1. monoclinic GeMg35Mn4O40 (space group #12): r²SCAN+U, without spin-orbit coupling, averaged at 300 K, over all directions mean hole mass 49.33 mₑ
2. orthorhombic Al4Ge3O24Sb4Si (space group #25): r²SCAN+rVV10, averaged at 300 K mean hole mass 1.42 mₑ
3. rhombohedral B4Ga3InO12 (space group #155): r²SCAN+rVV10, averaged at 300 K mean hole mass 5.19 mₑ
4. trigonal Li2SnF6 (lithium hexafluorostannate) (space group #162): r²SCAN+rVV10, averaged at 300 K mean hole mass 8.40 mₑ